Simulation summary

compound	system	method	remark	log10 of the reaction rate per free site in s⁻¹ from the gas at 1 Torr and 100 °C	log10 of the reaction rate per free site in s⁻¹ from the gas at 1 Torr and 200 °C	log10 of the reaction rate per free site in s⁻¹ from the gas at 1 Torr and 300 °C	log10 of the reaction rate per free site in s⁻¹ from the gas at 1 Torr and 400 °C	log10 k (s⁻¹) for barrier crossing from the adsorbed state, 100 °C	log10 k (s⁻¹) for barrier crossing from the adsorbed state, 200 °C
a-SiO2 surface, OH coverage 4.1 nm⁻²	reaction O-H* + Si2Cl6 → O-Si(SiCl3)Cl2* + HCl (first ligand exchange; SiCl3 = trichlorosilyl), 1.45 nm² supercell	transition-state theory on rev-vdW-DF2//r2SCAN+rVV10	r2SCAN+rVV10 missed its lab check on barriers; one patch of a glass that a learned potential made	-3.4	-2.8	-2.4	-2.1	0.3	2.7